Simulation summary

Compound  System  Method  Remark  log₁₀ of the barrier-crossing rate (s⁻¹ per free site) from the gas phase at 25 °C and 1 Torr  log₁₀ of the barrier-crossing rate (s⁻¹ per free site) from the gas phase at 250 °C and 1 Torr  log₁₀ of the barrier-crossing rate (s⁻¹ per free site) from the gas phase at 600 °C and 1 Torr  log10 of the elementary-step rate constant in s⁻¹ from the adsorbed state at T = 25 °C  log10 of the elementary-step rate constant in s⁻¹ from the adsorbed state at T = 250 °C
Si(111) with a monolayer of H (one on each outermost Si atom)  etch step (*Si)SiHF2 + HCl(g) → *SiH + SiHClF2(g) (HCl breaking the last Si-Si back bond), computational cell spanning 1.15 nm² in the surface plane  transition-state theory on r2SCAN+rVV10  this method missed its lab check on barriers  -16.7  -8.6  -4.2  -10.3  -1.1